Compound  Symmetry  Method  Surface energy by the RPA [J/m²]
intermetallic ScMgMo  No. 129  RPA on RPBE's orbitals, for r2SCAN's lowest face  0.76